{"compound": "Ag4Al3InSe8", "space_group": "C2", "method": "HSE06", "mixing enthalpy with respect to I-42d AgInSe₂ and I-42d AgAlSe₂ [meV atom⁻¹]": 3.799}